BaSiSe3 (C2/m)
functional: DFT-PBEsol
bulk modulus B_0: 29 GPa

Zr2VCr2N5 (R3m)
functional: SevenNet-l3i5 (machine-learned potential)
bulk modulus B_0: 270 GPa

PtZn7Cd (Fmm2)
functional: MACE-MPA-0 (machine-learned potential)
bulk modulus B_0: 83 GPa

TiSiC2 (P-4m2)
functional: PET-MAD-S 1.6 (machine-learned potential)
bulk modulus B_0: 189 GPa